At the revTPSS level, ordered Al0.75In0.25N [P-43m] shows an energy of mixing from AlN and InN in the F-43m structure of 52.43 meV/atom.